First-principles data

formula; symmetry; case; method; result; experiment
trigonal gallium aluminum antimonide (GaAl2Sb3); P3m1; -; MACE-MPA-0 (machine-learned potential); minimum optical phonon frequency ω_min at the Γ point (imaginary modes negative) 45.90 1/cm; -
FeNi3B4; Pm; -; DFT (PBE); "total density of states (TDOS) at EF 0.410 states/eV per atom; spin polarization near EF -10.03 %; largest atomic spin magnetic moment 0.767 μ_B"; -
3C-SiC; F-43m; +1% biaxial strain in the (001) plane, other dimensions held; DFT-LDA; calculated lowest direct bandgap 4.455 eV; unstrained SiC (cubic, F-43m): smallest direct gap 6.0 eV (300 K)
trigonal yttrium magnesium selenide (Y2MgSe4); P3m1; at 1.5 GPa; PET-OMat-S (machine-learned potential); mean atomic volume 32.3 Å3/atom; -
tetragonal Ge3Sn2Se2Te3; I4mm; at 2 GPa; DFT (r2SCAN); mean atomic volume 26.8 Å3/atom; -
tetragonal strontium chromium arsenide (SrCr2As2); I4/mmm; +1.2% uniaxial strain along [001]; DFT (PBE); mean atomic volume 20.3 Å3/atom; -
defect chalcopyrite cadmium aluminum sulfide; I-4; at 4 GPa; DFT (PBEsol); "lattice parameter along the a axis 5.363 Å; unit-cell edge length c 9.912 Å; ρ_calc 3.432 g/cm3; average nearest-neighbor distance 2.273 Å; shortest S–X distance (X in the first shell) 2.237 Å; longest center-to-vertex distance in the S coordination polyhedron 2.481 Å"; "CdAl2S4 (CdGa2S4 type, I-4) at ambient pressure: a = 5.552, c = 10.103 Å; CdAl2S4 (I-4) at ambient pressure: density 3.04 g/cm³ (direct experimental density, not x-ray)"
monoclinic hafnium titanium silicide (HfTi3Si4); Pm; -4.5% biaxial strain in the (001) plane; DFT-LDA; mean atomic volume 14.1 Å3/atom; -
AlPS4; -; sheet; hybrid DFT (HSE06); calculated energy band gap 3.23 eV; -
Ag2GaAlS4; I-4; +1.6% biaxial strain in the (001) plane; DFT (PBEsol); mean atomic volume 21.0 Å3/atom; -
WC-type HfS; P-6m2; -; DFT (PBEsol); "Hill-averaged shear modulus GH 103.1 GPa; Hill-averaged Young's modulus 256.9 GPa; C11 254.7 GPa; C12 105.5 GPa; C13 123.4 GPa; C33 313.0 GPa"; -
tetragonal Al4PAs3; I-42m; -; mBJ; directionally averaged hole effective mass (harmonic mean) 0.336 m_0; -